Simulation summary

| formula | space group | case | functional | remark | result |
|---|---|---|---|---|---|
| AgSeO2F | P2_1/m | - | PBEsol | doubtful | hole mass (harmonic mean over directions) 1.995 m_e |
| C2MgN2Se2 | P2_1/c | - | rVV10 | doubtful | hole mass (harmonic mean over directions) 0.937 m_e |
| Pd8MoV | P4/m | keeping the VMoNi8 lattice | AM05 | - | density of states within about 0.2 eV of the Fermi level 0.684 states/eV per atom |
| NiAg | P4/mmm | - | WC | - | volume 13.6 Å³ per atom |